Computed values

monoclinic ZrO2(001), hydroxylated, with 7.5 bridging OH groups per square nanometre, etch step *Zr + *OH + HF(g) → *Zr-F + H2O(g) (HF turning OH into H2O), in-plane supercell area: 1.07 nm2 | rev-vdW-DF2//r²SCAN+rVV10 (remark: not checked against measurements; other bonds change too) | energy of reaction at the most favorable site found, from isolated reactants to desorbed products -0.46 eV
amorphous SiO2 film surface with an areal OH density of 4.1/nm², reaction [C4H9O3P]H* + MoO2Cl2 → [C4H9O3P]MoO2Cl* + HCl at a full inhibitor layer of butylphosphonic acid (bound by BuPO3H2 + OH* → PC4H10O3* + H2O; 3.4 per nm²), less one molecule per cell,, 1.45 nm² periodic slab model | ωB97M-V//r²SCAN+rVV10 (remark: not checked against measurements; a chelated product may be lower; one patch of a glass that a learned potential made; the slab has a lower form) | ΔE_rxn (separated reactants → adsorbed products) -0.74 eV | net reaction energy with reactants and products at infinite separation -0.29 eV
RhCl(PF3)2* + AlH3* → Rh(PF3)2* + AlH3Cl* on RhAl(110) (Al/Rh termination) | r²SCAN+rVV10//rev-vdW-DF2 (remark: this method puts whole depositions too far uphill) | ΔE of reaction with adsorbates at infinite separation -1.06 eV
the reaction Ta(NH)Cl5* → TaCl5* + NH* on N-terminated ε-TaN(10-11) | optB88-vdW//rev-vdW-DF2 (remark: this method puts whole depositions too far uphill) | ΔE of reaction with adsorbates at infinite separation -1.23 eV
reaction Ru(CH2CHCH2)2(cod)* + O* → Ru(CH2CHCH2)2* + cyclo[CH(O)CH2CH2CHCHCH2CH2CH]* on Ru(0001), cod: 1,5-cyclooctadiene | rev-vdW-DF2 (remark: this method puts whole depositions too far uphill) | ΔE of reaction with adsorbates at infinite separation -1.52 eV
splitting of surface-bound CH2C(CH)N into surface-bound CH2CCH and one nitrogen adatom on the nickel/silicon-terminated (010) face of NiSi (b the shortest axis, c the longest) | r²SCAN+rVV10//rev-vdW-DF2 (remark: not checked against measurements) | ΔE of reaction with adsorbates at infinite separation -1.09 eV
Al(CH3CH(CH2)CH3)3Cl* → Al(CH3CH(CH2)CH3)2Cl* + CH3CH(CH2)CH3* on the Al-terminated Al3Ti(110) surface | optB88-vdW//rev-vdW-DF2 (remark: this method puts whole depositions too far uphill) | ΔE of reaction with adsorbates at infinite separation -0.20 eV
bare Cu(111), reaction SiH2I2 → SiHI2* + H*, 0.88 nm² cell | RPBE//r²SCAN+rVV10 (remark: not checked against measurements) | ΔE_rxn (separated reactants → adsorbed products) -0.03 eV